Calculated properties

* Mo (Im-3m), free-standing 0.44 nm diameter [100] nanowire, 3 atoms per repeat: PBEsol + non-self-consistent spin-orbit coupling on rescaled r²SCAN geometries (remark: partly reconstructed from the ideal cut; run without spin, though it may be magnetic) Fermi-level DOS per atom 1.58 states/(eV atom)
* molybdenum disilicide (I4/mmm), self-supporting film (orientation (001), thickness 0.78 nm), 6 atomic layers, both faces Si-terminated and cut 1.29 Å above the next Mo layer, with 9.7 O atoms/nm² adsorbed in an ordered layer on the top face: PBEsol on rescaled r²SCAN geometries (remark: partly reconstructed from the ideal cut) DOS(EF) normalised by the number of atoms in the conductor 0.357 states/(eV atom)
* NiSi (Pnma), free-standing 0.83 nm thick (010) film, 5 atomic layers: PBEsol on rescaled r²SCAN geometries Fermi-level DOS per atom 0.341 states/(eV atom)
* TiN (Fm-3m), randomly placed O atoms on N sites, 5.8 per 100 lattice sites, or 12% of the N sites: LDA on PBEsol geometries Fermi-level DOS per atom 0.40 states/(eV atom)
* ruthenium (P6_3/mmc), self-supporting film (orientation (0001), thickness 0.64 nm), 3 atomic layers: PBEsol + non-self-consistent spin-orbit coupling on rescaled r²SCAN geometries Fermi-level DOS per atom 0.938 states/(eV atom)
* ScSi (amorphous), melt-quenched: r²SCAN on PBEsol geometries (remark: a learned potential made the glass) DOS(EF) 0.58 states/(eV atom), energy above the Cmcm crystal 0.280 eV/atom
* nickel disilicide (Fm-3m), vacancies created by randomly removing Ni atoms, 2.9 per 100 lattice sites, or 9% of the Ni sites: LDA on PBEsol geometries Fermi-level DOS per atom 0.32 states/(eV atom)
* ditantalum nitride (P-3m1), O randomly substituted for N, 3.0 per 100 lattice sites, or 9% of the N sites: LDA on PBEsol geometries Fermi-level DOS per atom 0.41 states/(eV atom)
* tungsten disilicide (I4/mmm), self-supporting film (orientation (110), thickness 1.14 nm), 5 atomic layers: PBEsol on rescaled r²SCAN geometries Fermi-level DOS per atom 0.451 states/(eV atom)
* TaN (P-6m2), randomly placed H atoms on N sites, 11.8 per 100 lattice sites, or 24% of the N sites: LDA on PBEsol geometries (remark: many defects may have changed form on relaxing; not fully relaxed) Fermi-level DOS per atom 0.28 states/(eV atom)
* amorphous ZrSi2, melt-quenched: PBEsol (remark: a learned potential made the glass) DOS(EF) 0.44 states/(eV atom), energy above the Cmcm crystal 0.302 eV/atom
* cobalt monosilicide (P2_13), self-supporting film (orientation (100), thickness 1.1 nm), 20 atomic layers, both faces Co/Si-terminated and cut 0.87 Å above the next Co/Si layer, with 5.2 F atoms/nm² adsorbed in an ordered layer on the top face: RPBE on rescaled r²SCAN geometries (remark: functionals differ widely on its moments) DOS(EF) normalised by the number of atoms in the conductor 0.570 states/(eV atom)
* iridium (Fm-3m), unsupported Ø 0.84 nm nanowire with [100] axial orientation, made, 15 atoms per repeat: PBEsol + non-self-consistent spin-orbit coupling on rescaled r²SCAN geometries (remark: the relaxation wasn't fully converged; functionals differ widely on its moments) Fermi-level DOS per atom 1.78 states/(eV atom)
* cobalt disilicide (Fm-3m), self-supporting film (orientation (111), thickness 3.07 nm), 30 atomic layers, both faces Si-terminated and cut 0.77 Å above the next Co layer: PBEsol on rescaled r²SCAN geometries Fermi-level DOS per atom 0.426 states/(eV atom)
* molybdenum phosphide (P-6m2), self-supporting film (orientation (0001), thickness 1.11 nm), 7 atomic layers, both faces Mo-terminated, with 5.5 O atoms/nm² adsorbed in an ordered layer on the top face: RPBE on rescaled r²SCAN geometries DOS(EF) normalised by the number of atoms in the conductor 0.836 states/(eV atom)
* platinum (Fm-3m), self-supporting film (orientation (100), thickness 1.76 nm), 9 atomic layers: r²SCAN on rescaled PBEsol geometries Fermi-level DOS per atom 2.07 states/(eV atom)